According to rev-vdW-DF2, MoOF4* dissociation to MoOF3* + F* on O/Mo(110) with 10.7 O atoms/nm² (supercell area of 1.12 nm²) (remark: the layer has a lower arrangement that the search missed; the layer rearranges into a higher form than its reference, and a lower one may exist) has a Mo-F bond length in the transition state (breaking bond) of 2.77 Å, an absolute value of the transition-state imaginary frequency, frozen slab of 171 cm⁻¹, a net Bader charge on the adsorbate in the activated complex of -1.22 e and a zero-point energy contribution to the forward activation barrier of -0.03 eV.